Simulation summary

When amorphous As44Ge6Se37S13 is calculated with r2SCAN+rVV10 (remark: a learned potential made the glass), the density is 4.130 g/cm³, the Young's modulus is 16.2 GPa, the mean coordination is 2.56, the mean bond length is 2.402 Å and the formation energy is -0.0468 eV/atom.
We ran r2SCAN+rVV10 on amorphous Si0.86Ca0.14O1.24N0.41 (remark: a learned potential made the glass) and found that its density is 2.543 g/cm³, its Young's modulus is 92.1 GPa, its mean coordination of the cations is 4.26, its mean bond length is 1.817 Å and its formation energy is -2.47 eV/atom.
When amorphous Si0.62Al0.38O1.55N0.17 is calculated with r2SCAN+rVV10 (remark: a learned potential made the glass), the density is 2.688 g/cm³, the Young's modulus is 111 GPa, the mean coordination of the cations is 4.14, the mean bond length is 1.709 Å and the formation energy is -2.81 eV/atom.
We ran r2SCAN+rVV10 on amorphous Bi2O3-BaO (molar ratio 37.9:62.1) (remark: a learned potential made the glass) and found that its density is 6.907 g/cm³, its Young's modulus is 34.0 GPa, its mean coordination of the cations is 5.05, its mean bond length is 2.489 Å and its formation energy is -1.96 eV/atom.